Computed values

orthorhombic ZrCaO3 in Pnma, +1.6% uniaxial strain along [010], other dimensions held | HSE06 | calculated band gap: 5.59 eV